Computed values

Calculations on 6.25 cat.% Y + 3.12 cat.% Ce co-doped tetragonal Hf₀.₅Zr₀.₅O₂ (P42/nmc) with compensating O vacancies on 1.56% of O sites (fully relaxed, single Zr₁₅Hf₁₄Y₂CeO₆₃ SQS) with r²SCAN+rVV10 yield a mean Bader charge of Y of 2.26 e, a mean Bader charge of Hf of 2.73 e, a mean Bader charge of Zr of 2.70 e, a mean Bader charge of Ce of 2.42 e and a mean Bader charge of O of -1.36 e.
With r²SCAN on r²SCAN+rVV10 geometries, we obtain for a Cl atom (bonded to Si of the surface; one of 2 alike) of reacted Cl2 (split into 2 × Cl (on Si)) on Si(111), with one H on each top Si atom (coverage 0.87 per nm²) (remark: other products may be lower) a Bader charge of Cl (ground state) of -0.74 e, a Bader charge of Cl (with the core hole, counting its charge) of -0.03 e, an adsorbate's gain of Bader electrons with the core hole (which overstates the charge transfer) of 0.25 and a range of the initial-state Cl 2p3/2 shifts over the like atoms (highest less lowest) of 0.27 eV.
With HSE06, we obtain for a tin-on-silicon substitution adjacent to an oxygen interstitial in low quartz (O₂Si) (charge +1, spin 1/2, about C1 symmetry, nucleus: Si with 4 O at 1.58 to 1.74 Å, 2.32 Å from the atom with the most spin) a net spin on the atom (in its Voronoi cell) of 0.001 electrons, a net s spin on the atom (in its PAW sphere) of -0.001 electrons, a net p spin on the atom (in its PAW sphere) of -0.002 electrons and a net d spin on the atom (in its PAW sphere) of 0.001 electrons.
Calculations on one Xe atom in Si₃₂P₄O₇₄ supercell representing PSG with Si/P = 8 (transition state, bottleneck of one cell, ring atoms: 9 Si, 1 P and 10 O, center to nearest atom of unperturbed glass: 2.21 Å, shortest contact: 2.89 Å for Xe–O) with r²SCAN+rVV10 (remark: the glass is a bond-switching model) yield a Bader charge of Xe of 0.06 e, a largest displacement of an atom of the glass of 0.93 Å and a strain energy of the glass of 1.36 eV.